Calculated properties

r2SCAN meta-GGA gives orthorhombic Pd<sub>2</sub>FeSe<sub>2</sub> [Ibam, no. 72] a formation enthalpy of -0.3 eV atom⁻¹.
r2SCAN meta-GGA predicts that tetragonal Sm<sub>4</sub>Na<sub>5</sub>Si<sub>4</sub>O<sub>16</sub>F [I-4, no. 82] has a formation enthalpy of -3.2 eV atom⁻¹.
r²SCAN+rVV10 predicts that orthorhombic ordered W<sub>0.5</sub>Mo<sub>0.5</sub>S<sub>2</sub> [Amm2, no. 38] has a formation enthalpy of -0.9 eV atom⁻¹.
r2SCAN meta-GGA predicts that YAlGeO5 [Pbam] has a formation enthalpy of -3.0 eV atom⁻¹.
r2SCAN meta-GGA gives BiTiRuO6 [P312] a formation enthalpy of -1.9 eV atom⁻¹.
r²SCAN+rVV10 predicts that triclinic AsTeSe<sub>2</sub> [P1, no. 1] has a formation enthalpy of 0.0 eV atom⁻¹.
r²SCAN+rVV10 predicts that monoclinic ZnHg<sub>2</sub>Te<sub>3</sub> [Cc, no. 9] has a formation enthalpy of -0.3 eV atom⁻¹.
r²SCAN+rVV10 predicts that orthorhombic Ga<sub>2</sub>Se<sub>3</sub> [Imm2, no. 44] has a formation enthalpy of -0.7 eV atom⁻¹. In the lab, Ga2Se3 (cubic, F-43m) shows a formation enthalpy of -408.8 kJ/mol, or -0.8474 eV/atom (298 K).
r2SCAN meta-GGA gives orthorhombic CrMnAgS<sub>4</sub> [Imma, no. 74] a formation enthalpy of -0.8 eV atom⁻¹.
r2SCAN meta-GGA gives monoclinic KSbB<sub>2</sub>O<sub>6</sub> [Cc, no. 9] a formation enthalpy of -2.2 eV atom⁻¹.
r2SCAN meta-GGA gives tetragonal Al<sub>14</sub>Ca<sub>12</sub>O<sub>33</sub> [I-4, no. 82] a formation enthalpy of -3.3 eV atom⁻¹. Experiment gives Al14Ca12O33 (I-43d) a formation enthalpy of -19414 kJ/mol (298 K).
r2SCAN meta-GGA predicts that NdVO4 [I41/amd] has a formation enthalpy of -3.3 eV atom⁻¹.
r2SCAN meta-GGA predicts that monoclinic V<sub>2</sub>NiS<sub>4</sub> [C2/m, no. 12] has a formation enthalpy of -1.0 eV atom⁻¹.
r2SCAN meta-GGA gives orthorhombic ZrCuYS<sub>4</sub> [Imma, no. 74] a formation enthalpy of -1.7 eV atom⁻¹.
r2SCAN meta-GGA gives cubic Ca<sub>6</sub>GeO<sub>8</sub> [Fm-3m, no. 225] a formation enthalpy of -3.0 eV atom⁻¹.
r²SCAN+U predicts that monoclinic V<sub>4</sub>BaO<sub>8</sub> [C2/m, no. 12] has a formation enthalpy of -2.6 eV atom⁻¹.